According to PBEsol, B19 MoRh (#51) has a cell length a of 4.381 Å, a lattice constant b of 2.721 Å, a unit-cell edge length c of 4.780 Å, a ρ of 11.59 g/cm3, an average nearest-neighbor distance of 2.683 Å and a minimum first-shell distance around Rh of 2.683 Å.
According to r2SCAN, ordered InAs0.5Sb0.5 (#122) has a cell length a of 6.338 Å, a unit-cell edge length c of 12.63 Å, a ρ of 5.582 g/cm3, an average nearest-neighbor distance of 2.702 Å and a mean interatomic distance between arsenic and its 4 nearest neighbouring atoms of 2.661 Å.
At the HSE06 level, PbSbO2I (I4mm) shows a cell length a of 3.920 Å, a unit-cell edge length c of 13.99 Å, a ρ of 7.536 g/cm3 and an average nearest-neighbor distance of 2.487 Å.
At the r2SCAN level, In4P3Sb (P-43m) shows a cell length a of 6.068 Å, a ρ of 5.009 g/cm3 and an average nearest-neighbor distance of 2.609 Å.
At the r2SCAN level, RbScTe2 (#194) shows a cell length a of 4.327 Å, a unit-cell edge length c of 16.92 Å, a ρ of 4.669 g/cm3, an average nearest-neighbor distance of 3.133 Å, a minimum first-shell distance around Sc of 2.970 Å and a distance from Sc to its farthest first-shell neighbor of 2.970 Å.
According to r2SCAN, IrGe2 (#225) has a cell length a of 5.919 Å, a ρ of 10.81 g/cm3, an average nearest-neighbor distance of 2.563 Å and a d_min(Ir–any atom) of 2.563 Å.
According to r2SCAN, Ta5W (#123) has a cell length a of 3.271 Å, a unit-cell edge length c of 9.889 Å, a ρ of 17.08 g/cm3 and an average nearest-neighbor distance of 2.820 Å.
At the r2SCAN level, ZnAlPS (R3m) shows a cell length a of 3.843 Å, a unit-cell edge length c of 18.75 Å, a ρ of 3.228 g/cm3, an average nearest-neighbor distance of 2.317 Å, a minimum first-shell distance around S of 2.304 Å and a distance from S to its farthest first-shell neighbor of 2.381 Å.
According to r2SCAN, AlN (#136) has a cell length a of 5.282 Å, a unit-cell edge length c of 3.098 Å, a ρ of 3.150 g/cm3, an average nearest-neighbor distance of 1.862 Å, a minimum first-shell distance around Al of 1.862 Å and a distance from Al to its farthest first-shell neighbor of 1.911 Å. In experiments on AlN (P63mc), the density is 3.255 g/cm³.
According to r2SCAN, SrGa2P2 (#166) has a cell length a of 3.919 Å, a unit-cell edge length c of 25.25 Å, a ρ of 4.287 g/cm3, an average nearest-neighbor distance of 2.565 Å and a mean interatomic distance between gallium and its 4 nearest neighbouring atoms of 2.447 Å.
According to r2SCAN, Zr3NbAl2C2 (P3m1) has a cell length a of 3.258 Å, a unit-cell edge length c of 14.43 Å, a ρ of 5.566 g/cm3 and an average nearest-neighbor distance of 2.439 Å.
At the r2SCAN level, Ir2In2B (Immm) (at 3 GPa) shows a cell length a of 3.297 Å, a lattice constant b of 5.568 Å, a unit-cell edge length c of 8.535 Å, a ρ of 13.25 g/cm3, an average nearest-neighbor distance of 2.394 Å and a minimum first-shell distance around Ir of 2.115 Å.
According to r2SCAN, MgZn2Se3 (#44) has a cell length a of 4.066 Å, a lattice constant b of 12.22 Å, a unit-cell edge length c of 5.770 Å, a ρ of 4.540 g/cm3 and an average nearest-neighbor distance of 2.471 Å.
According to r2SCAN, L12 TiIr3 (Pm-3m) has a cell length a of 3.857 Å, a ρ of 18.07 g/cm3 and an average nearest-neighbor distance of 2.728 Å. As measured, it has a = 3.85 Å (AuCu3 type).
According to r2SCAN, YGa6AlN8 (P-42m) has a cell length a of 4.578 Å, a unit-cell edge length c of 9.150 Å, a ρ of 5.597 g/cm3 and an average nearest-neighbor distance of 1.956 Å.
At the HSE06 level, cubic BaZrO3 shows a cell length a of 4.192 Å, a ρ of 6.233 g/cm3, an average nearest-neighbor distance of 2.270 Å and a mean interatomic distance between zirconium and its 6 nearest neighbouring atoms of 2.096 Å. When it is measured, a = 4.181 Å (cubic perovskite) and the density is 6.26 g/cm³ (cubic, theoretical (X-ray) density).